Simulation summary

| crystal | space group | theory | remark | result |
|---|---|---|---|---|
| MnIr4Al3 | #47 | DFT (r2SCAN) | - | shortest Ir–Al distance 2.56 angstrom; shortest Mn–Ir distance 2.60 angstrom |
| InGa7Sn2 | #65 | DFT (r2SCAN) | elastically unstable | density ρ 6.21 g/cm^3 |
| Co2NiRh5 | I4/mmm | DFT (r2SCAN) | - | average volume per atom 13 A^3/atom |
| CoMnS4 | #14 | DFT (r2SCAN) | - | elastic tensor component C46 -6.8 GPa |
| CsSrUBr6 | #163 | r²SCAN+U | - | average volume of cesium atoms by Bader partitioning 41.5 Å3; average volume of strontium atoms by Bader partitioning 19.8 Å3; average volume of uranium atoms by Bader partitioning 23.1 Å3; average volume of bromine atoms by Bader partitioning 45.3 Å3 |
| NbFe2Ir | #123 | DFT (r2SCAN) | - | magnetic moment 0.0 Bohr magnetons per atom |
| BaMg9In3 | #12 | DFT (r2SCAN) | - | reflectance at a wavelength of 450 nm 77 %; reflectance at a wavelength of 550 nm 77 %; reflectance at a wavelength of 633 nm 77 %; reflectance at a wavelength of 650 nm 77 % |
| HgZnS2 | #156 | hybrid DFT (HSE06) | - | calculated band gap 1.4 eV |